Simulation summary

| compound | symmetry | case | method | remark | result |
|---|---|---|---|---|---|
| amorphous mixed oxide of indium, gallium and zinc in the atomic proportions 2:1:3 | - | O atom (neighbours Ga at 1.89 Å (which has 4 O), Zn at 1.95 Å (5 O), Zn at 1.96 Å (4 O), In at 2.18 Å (6 O)), defect-free, quenched sample 4, 1 eV broadening, energy scale calibrated to ZnO's measured peak | r²SCAN with half a core hole | not checked against measurements; a learned potential made the glass | σ_peak (O K-edge absorption, 1st of 3 peaks) 1.02 Mb; O K-edge XAS peak cross-section (peak 2 of 3) 1.07 Mb; maximum cross-section of the 3rd of 3 peaks in the O K-edge absorption spectrum 1.03 Mb |
| Si(100)-(2×1), with one F on each dimer atom | - | one impact of a neutral 35 eV Ar atom, incident along the normal, aimed at a point 0.1 Å from the highest atom, which is F, on a line that passes 0.11 Å from F 1.5 Å above the top and 0.60 Å from Si at the top, slab at 0 K, at the moment of the greatest force on the projectile | r2SCAN meta-GGA | not checked against measurements; one trajectory, not a mean | potential energy relative to the slab at rest and the projectile at infinity 15.97 eV |
| gaseous SO2F2 | - | name: sulfuryl fluoride | G0W0@ωB97X-D3(BJ)//ωB97X-D3(BJ) | - | binding energy of occupied level 7 counted down from the HOMO, degenerate levels counted once 18.4 eV; binding energy of occupied level 8 counted down from the HOMO, degenerate levels counted once 18.4 eV; binding energy of occupied level 9 counted down from the HOMO, degenerate levels counted once 19.9 eV |
| hydroxylated α-Al2O3(0001), with 15.3 bridging OH per nm² | - | band of the Mo-F stretch of F bonded to Mo (the lower in wavenumber of 2 such; one mode per cell) at the reacting site after the step O-H* + MoF6 → O-MoF5* + HF, 1.4 nm² cell | DFT (PBEsol) | the product may have lower forms | mean length of the bonds involved in the stretch 1.896 Å |
| In-substituted BaZrO3 perovskite (2 In replacing Zr, 1 O vacancy, 8-f.u. cell) | - | lowest arrangement found, stress-free, space group Pmm2 | DFT (PBEsol) | not checked against measurements | frequency of the lowest optical mode at Γ in the 39-atom cell without LO-TO splitting 41 cm-1; highest optical phonon frequency at q = 0 (39-atom cell, no non-analytical correction) 778 cm-1 |
| CuBe intermetallic | #221 | in tension along [111], other stresses relaxed | r2SCAN meta-GGA | past the first instability in r2SCAN | true tensile stress at 27.5% strain 27.7 GPa; true tensile stress at 30% strain 26.9 GPa |
| clean Ti(0001) surface | - | Cl atom (in Cl4Mo; bonded to Mo, and to 3 Ti of the surface; one of 3 alike) of the adsorbed product of the step MoCl5 → MoCl4* + Cl*, coverage 0.84 per nm² | r²SCAN ΔSCF on r²SCAN+rVV10 geometries | its lab check passed, but had no case like this; the product may have lower forms | Cl 2p3/2 binding energy (referenced to the Fermi level, calibrated to one measured line) 200.05 eV |
| monoclinic zirconium dioxide | - | Ni_Zr defect, net spin 2 μB at charge 0 and 1 μB at charge -1 | HISS | the same atoms are lower as another defect; a lower electronic state was found; the host also self-traps holes; from an extrapolated curve; such barriers missed their lab check, and real ones can be far lower | classical h⁺ capture barrier (CCD curve crossing, q_initial = -1) 0.00 eV |
| amorphous In-Ga-O with In:Ga = 1:5 | - | O atom (neighbours Ga at 1.86 Å (which has 5 O), Ga at 1.89 Å (3 O), In at 2.11 Å (5 O); 2.44 Å from the defect) at an O vacancy (charge 0; the missing O was bonded to 3 Ga; nearest metals Ga at 1.4 Å, Ga at 1.6 Å, Ga at 2.8 Å, Ga at 3.2 Å and Ga at 3.4 Å) | r²SCAN with half a core hole | such values missed their lab check; a learned potential made the glass | ΔE_onset (O K-edge XAS, relative to the same atom without the defect) 0.06 eV; E_centroid(with defect) − E_centroid(without defect) for the same atom's O K-edge absorption -0.33 eV |
| the reaction OH* → H* + O* on Si-terminated Mo3Si(110) precovered with 17.7 Si per nm² | - | 1.35 nm² cell | rev-vdW-DF2 | not checked against measurements; the surface itself rearranges; the layer rearranges into a lower form than its reference; the search may have missed a lower arrangement of the layer | ΔE_rxn (species adsorbed separately) -0.75 eV |
| 2H-WSe2 | P63/mmc | vacancy of Se next to interstitial H, 2H polytype, at the measured lattice, charge 0, Cs symmetry, local vibrational mode: the highest of 3 | HSE06 hybrid DFT | - | ω_harm 1215 cm-1 |
| amorphous mixed oxide of indium, gallium and zinc in the atomic proportions 1:2:1 | - | O atom (neighbours Ga at 1.83 Å (which has 4 O), Zn at 1.97 Å (5 O), In at 2.05 Å (5 O); 3.6 Å from the defect) at an O vacancy (charge 0; the missing O was bonded to 2 Ga and 2 Zn; nearest metals Ga at 1.3 Å, Zn at 1.8 Å, Zn at 2.0 Å, Ga at 2.4 Å and Ga at 3.2 Å), 1 eV broadening, energy scale calibrated to ZnO's measured peak | LAK with a full core hole on r²SCAN geometries | not checked against measurements; a learned potential made the glass; includes a lasting rearrangement of the glass | σ_peak (O K-edge absorption, 1st of 4 peaks) 1.09 Mb; O K-edge XAS peak cross-section (peak 2 of 4) 0.90 Mb; maximum cross-section of the 3rd of 4 peaks in the O K-edge absorption spectrum 0.48 Mb; O K-edge absorption cross section at the 4th of 4 peaks 0.38 Mb |
| w-Al0.67Sc0.33N(0001) capacitor (Al(111) electrodes, shorted, V = 0) | - | 8 cation planes thick, ordered alloy with zigzag chains of the rarer cation, fcc Al strained to fit the film, abrupt single-domain model, polarized from bottom to top, with one N vacancy in the layer of cation plane 4 from the bottom, one per 55 Å², neutral cell, planes counted from the interface that the polarization points away from | r²SCAN+rVV10 | not checked against measurements; an electrode reconstructed | out-of-plane component of the cation–anion relative polar displacement for cation layer 1 0.42 Å; out-of-plane component of the cation–anion relative polar displacement for cation layer 2 0.43 Å; out-of-plane component of the cation–anion relative polar displacement for cation layer 3 0.43 Å; out-of-plane component of the cation–anion relative polar displacement for cation layer 4 0.49 Å; out-of-plane component of the cation–anion relative polar displacement for cation layer 5 0.54 Å; out-of-plane component of the cation–anion relative polar displacement for cation layer 6 0.54 Å |
| 5-atom titanium nucleus on the clean monoclinic HfO2(-111) surface | - | lowest heaped or upright form | r²SCAN+rVV10 | - | d_min(Ti-Ti) in the cluster 2.48 Å; min. distance to a surface oxygen atom 2.02 Å; cluster charge by Bader (QTAIM) partitioning 1.74 e; net Hirshfeld spin moment of the cluster 0.2 μ_B; adhesion energy relative to the free cluster frozen in its supported geometry (positive = bound) 8.73 eV |
| amorphous mixed oxide of indium, gallium and zinc in the atomic proportions 3:2:1 | - | O atom (bonded to 1 In and 2 Ga at 1.79 to 2.12 Å) (the lower in coupling of 2 such), defect-free, quenched sample 4 | LAK on r²SCAN geometries | such values missed their lab check; a learned potential made the glass | ¹⁷O C_Q 4.98 MHz |
| an N vacancy near the interface of SiO2 on GaN(1-100) | - | 0.5 Å into the GaN from interface 1 | r2SCAN meta-GGA | one site in one model; one charge is only metastable; includes a wider rearrangement of the stack; the carrier is trapped on other atoms nearby; the same calculation in HSE06 missed its lab check | thermodynamic charge-state transition energy (0/-1) from the valence band top of GaN 2.40 eV |
| ordered Hf0.5Zr0.5O2 | #7 | nearest-neighbor O_i–W_Hf pair, polar orthorhombic phase, Hf and Zr in alternate (001) planes, charge -1, spin 1/2, about C1 symmetry, nucleus: Zr with 7 O at 2.05 to 2.28 Å, 3.48 Å from the atom with the most spin | r²SCAN on HSE06 geometries | hardly checked against measurements for such a metal; the isotropic part lacks core polarization; in a test radical the isotropic part was over 25% off the all-electron value | ⁹¹Zr dipolar hyperfine term T (A∥ = a_iso + 2T) -0.83 MHz |
| single interstitial Mo atom in a-TiSi2O6 | - | charge +2, mean over cells | r2SCAN meta-GGA | not checked against measurements; a learned potential made the glass | diffusion barrier for 10 Å of travel starting at the global-minimum site 2.42 eV |
| amorphous-phase GaF3 | - | reaction Ga* + 3 F* + 2 NH3(g) → Ga vacancy + GaF3(NH3)2(g) at a top Ga atom (originally bonded to 5 F), 1.39 nm² cell | r²SCAN+rVV10 | not checked against measurements; one site of one small amorphous model | overall reaction energy per removed atom 0.36 eV |
| single interstitial Ta atom in a-TiN | - | relaxed from the largest voids, mean over sites | r2SCAN meta-GGA | not checked against measurements; a learned potential made the glass; an estimate, as the glass settled further at some sites | solution energy relative to bulk Ta 0.12 eV |
| zinc-blende InP | F-43m | In on P's site, net spin 0 μB at charge +4 and 1 μB at charge +3 | r2SCAN meta-GGA | one charge is never the lowest (negative U); the carrier changes its orbital on the way; one vibration describes it poorly; one charge would lose its carrier to a band; such barriers missed their lab check, and real ones can be far lower | classical h⁺ capture barrier (CCD curve crossing, q_initial = +3) 0.23 eV |
| free-standing (101) slab of tetragonal (P42/nmc) Hf0.5Zr0.5O2 with 6 cation layers | - | indexed on a 3.6 × 3.6 × 5.2 Å cell, Hf and Zr in alternate planes, bare, doped with 1 Zn for Hf and 1 O vacancy per 45 Å² cell, dopants in the second cation layer | LDA on r²SCAN+rVV10 geometries | the same calculation in r2SCAN+rVV10 missed its lab check; the doped film is only metastable; the doped film is only metastable with the dopants in the middle; includes a rearrangement of a face with the dopants in the middle | E_seg relative to the middle of the film (negative means favorable) -1.013 eV per Zn |
| H2 adsorbed on Mo(321) precovered with 1.8 C6H6 per nm² | - | 1.67 nm² cell | r²SCAN+rVV10//rev-vdW-DF2 | the same calculation in rev-vdW-DF2 missed its lab check on clean surfaces; it may split as it lands | adsorption energy (negative values indicate binding) -0.41 eV |
| HfSiO4 (hafnium silicate) | #141 | nearest-neighbor V_O–Ti_Hf pair, charge -1, spin 1/2, about Cs symmetry, nucleus: O with 1 Si at 1.64 Å, 1 Hf at 2.09 Å and 1 Ti at 2.21 Å, 2.21 Å from the atom with the most spin | PBEsol on HSE06 geometries | the sign means little, as η is near 1 | CQ(¹⁷O) -3.00 MHz |